Simulation summary

Within r2SCAN, tetragonal Mo2LuLiO8 (space group I-4) is found to have an enthalpy of formation of -2.58 eV per atom. Within r2SCAN+rVV10, from the Fermi surface, tetragonal AlIn4Cd3 (space group I4/mmm) is found to have a mean plasma energy ħω_p of 9.39 eV. rhombohedral Ti4Hg3SrO12 (space group R-3) was studied in r2SCAN, where its ρ equals 7.67 g cm⁻³ and its cohesion energy equals 5.25 eV per atom. rhombohedral VBi2LiO6 (space group R3) was studied in r2SCAN, where its shear modulus equals 25 GPa and its Young's modulus E equals 65 GPa. Within r2SCAN, trigonal CdMg4S5 (space group P3m1) is found to have a net spin moment of 0.00 Bohr magnetons per atom. Within r2SCAN, a (010)-oriented orthorhombic AlZn6Cu6 surface (space group Fmm2) is found to have an electron work function of 4.70 eV. trigonal In2Ge3SiS2 (space group P3m1) was studied in r2SCAN+rVV10, where its ρ equals 4.64 g cm⁻³, its energy relative to the most stable decomposition products equals 32 meV/atom and its cohesion energy equals 3.88 eV per atom. Within HSE06, cubic GaCo4LiO8 (space group F-43m) (temperature: 300) is found to have a maximum directional lattice thermal conductivity κ_lat at T = 300 K (BTE with HSE06 force constants) of 80.95 W m-1 K-1, an average lattice thermal conductivity without isotope scattering at 300 K from the Boltzmann transport equation using HSE06 of 82.18 W m-1 K-1, a fraction of the scattering of heat-carrying phonons arising from four-phonon (4ph) processes in an HSE06 Boltzmann transport calculation at 300 K of 1.8 %, a Λ_50 at 300 K (phonon BTE, HSE06) of 248.9 nm, a κ_ph(300 K) along a from HSE06 Boltzmann transport calculations of 80.95 W m-1 K-1 and a lattice contribution to the thermal conductivity along b at 300 K (Boltzmann transport, HSE06 hybrid functional) of 80.95 W m-1 K-1.